First-principles data

MgAl2S4 (Fd-3m) | r2SCAN | heat of formation: -1.38 eV atom⁻¹
La3Ga4AmO12 (Pm) | r2SCAN | heat of formation: -2.88 eV atom⁻¹
MgFe5Rh6 (Immm) | r2SCAN | heat of formation: -0.31 eV atom⁻¹
CuAs2O6 (C2/c) | r2SCAN | heat of formation: -1.13 eV atom⁻¹
FeCo4 (I4/m) | r2SCAN | heat of formation: -0.08 eV atom⁻¹
Ba4SnSbO (Cmcm) | r2SCAN+rVV10 | heat of formation: -1.55 eV atom⁻¹
CuAl (Cmcm) | r2SCAN | heat of formation: -0.18 eV atom⁻¹ [measured: CuAl (η2, C2/m): formation enthalpy = -39.9 kJ/mol]
KMnPu2Se4 (Cmcm) | r2SCAN+rVV10 | heat of formation: -1.62 eV atom⁻¹
Pb2ThF8 (C2/m) | r2SCAN+rVV10 | heat of formation: -3.46 eV atom⁻¹
TaCrP4 (Cm) | r2SCAN | heat of formation: -0.48 eV atom⁻¹
312 MAX phase Ti3SnC2 | r2SCAN | heat of formation: -0.89 eV atom⁻¹
Tl2PtAs2S6 (P-3) | r2SCAN+rVV10 | heat of formation: -0.35 eV atom⁻¹